First-principles data

tetragonal YSb2O4Cl [P4/mmm]
functional: SevenNet-l3i5 (machine-learned potential)
shear modulus (Hill average): 36.42 GPa
Young's modulus (Hill average): 94.12 GPa
elastic constant C11: 173.3 GPa
elastic constant C12: 94.34 GPa
elastic constant C13: 30.49 GPa
elastic constant C33: 89.29 GPa

hexagonal La-Pd-Ni compound LaPd3Ni2 [P6/mmm]
functional: MACE-MPA-0 (machine-learned potential)
shear modulus (Hill average): 50.94 GPa
Young's modulus (Hill average): 133.7 GPa
elastic constant C11: 170.9 GPa
elastic constant C12: 85.81 GPa
elastic constant C13: 85.02 GPa
elastic constant C33: 226.5 GPa

monoclinic SrScAuSe3 (strontium scandium gold selenide) [P21/m]
functional: PET-OMAD-S (machine-learned potential)
shear modulus (Hill average): 24.17 GPa
Young's modulus (Hill average): 62.29 GPa
Poisson's ratio (Hill average): 0.288
longitudinal speed of sound in a polycrystal: 3.472 km/s
transverse speed of sound in a polycrystal: 1.894 km/s
elastic Debye temperature: 220.3 K

tetragonal ordered Nb0.375Ta0.625 [P4/mmm]
functional: MACE-MPA-0 (machine-learned potential)
shear modulus (Hill average): 25.37 GPa
Young's modulus (Hill average): 72.72 GPa
elastic constant C11: 234.8 GPa
elastic constant C12: 155.9 GPa
elastic constant C13: 154.9 GPa
elastic constant C33: 232.4 GPa

hexagonal CdAuSb (cadmium gold antimonide) [P63mc]
functional: MACE-MPA-0 (machine-learned potential)
shear modulus (Hill average): 9.52 GPa
Young's modulus (Hill average): 27.07 GPa
elastic constant C11: 73.95 GPa
elastic constant C12: 63.89 GPa
elastic constant C13: 45.24 GPa
elastic constant C33: 69.37 GPa

rhombohedral CdTiCl6 (cadmium titanium chloride) [R-3]
functional: PET-OMat-S (machine-learned potential)
shear modulus (Hill average): 13.07 GPa
Young's modulus (Hill average): 32.00 GPa
elastic constant C11: 32.17 GPa
elastic constant C12: 6.12 GPa
elastic constant C13: 14.36 GPa
elastic constant C33: 47.67 GPa

tetragonal ordered In0.4Ga0.2Al0.4N [I-4m2]
functional: PET-OMAD-S (machine-learned potential)
shear modulus (Hill average): 76.14 GPa
Young's modulus (Hill average): 197.9 GPa
elastic constant C11: 293.8 GPa
elastic constant C12: 66.21 GPa
elastic constant C13: 134.8 GPa
elastic constant C33: 219.8 GPa

monoclinic Ca6STeSe4 [C2/m]
functional: PET-MAD-S 1.6 (machine-learned potential)
shear modulus (Hill average): 33.80 GPa
Young's modulus (Hill average): 82.65 GPa
Poisson's ratio (Hill average): 0.222
longitudinal speed of sound in a polycrystal: 5.052 km/s
transverse speed of sound in a polycrystal: 3.018 km/s
elastic Debye temperature: 332.7 K